First-principles data

| Formula | Case | Method | Remark | Result |
|---|---|---|---|---|
| one Mn adatom at the A step of Mg(0001), the step with a square microfacet | - | transition-state theory on PBEsol with r2SCAN+rVV10's prefactor | the same calculation in r2SCAN+rVV10 missed its lab check on barriers; the adatom is metastable, as it's lower once it enters or rearranges the surface; only a scale, as the barrier is under 3 kT | intralayer hop rate per path on the terrace, 25 °C 5.8e+11 s⁻¹; intralayer hop rate per path on the terrace, 100 °C 6.8e+11 s⁻¹; intralayer hop rate per path on the terrace, 250 °C 8.1e+11 s⁻¹; intralayer hop rate per path on the terrace, 400 °C 9e+11 s⁻¹ |
| adsorbed Al(C2H5)3 on RhAl(110) (mixed Al/Rh termination, PF3 precoverage 3.0 nm⁻²) | 1.01 nm² surface supercell | optB88-vdW//rev-vdW-DF2 | the same calculation in rev-vdW-DF2 missed its lab check on clean surfaces; a bond is so stretched that an adsorbate may be little more than its pieces; the layer rearranges into a higher form than its reference, and a lower one may exist; an adsorbed state may be short-lived; it may split as it lands | binding energy to the surface (negative if bound) -1.10 eV; change in E_ads with respect to the pristine surface (positive = less strongly bound) 0.62 eV |